DFT results

F-43m ZnSe(100) on I-42m Cu2ZnGeSe4(001) was studied in r2SCAN+rVV10, where its work of separation W_sep equals 1.13 J/m2, its shortest film–substrate distance equals 2.37 angstrom and its interface dipole barrier equals 0.608 eV.
Within r2SCAN+rVV10, a film of Ag(111) on B6P(0001) (remark: this method failed a lab check: work of separation) is found to have a work of separation W_sep of 2.35 J/m2.
a film of RbLuO2(10-14) on RbTbS2(10-14) was studied in r2SCAN+rVV10, where its work of separation W_sep equals 0.615 J/m2, its shortest film–substrate distance equals 2.19 angstrom and its interface dipole barrier equals -1.32 eV.
Within r2SCAN+rVV10, a film of Nb2O5(100) on GaPO4(10-10) is found to have a work of separation W_sep of 0.979 J/m2, a shortest film–substrate distance of 1.83 angstrom and an interface dipole barrier of -0.210 eV.
a film of Pt(111) on GaS(0001) was studied in r2SCAN+rVV10 (remark: this method failed a lab check: work of separation), where its work of separation W_sep equals 0.757 J/m2.
a film of PbSb2O6(11-20) on hexagonal MoTe2(0001) was studied in r2SCAN+rVV10, where its work of separation W_sep equals 0.335 J/m2, its shortest film–substrate distance equals 3.15 angstrom and its interface dipole barrier equals 0.388 eV.
Within r2SCAN+rVV10, a film of KBr(100) on MgTe2(100) is found to have a work of separation W_sep of 0.189 J/m2, a shortest film–substrate distance of 3.63 angstrom and an interface dipole barrier of -0.471 eV.
Within r2SCAN+rVV10, a film of RuO2(100) on Mo(110), lattice match 2 is found to have a work of separation W_sep of 4.88 J/m2, a shortest film–substrate distance of 2.04 angstrom and a work function difference (RuO2 minus Mo) of 1.11 eV.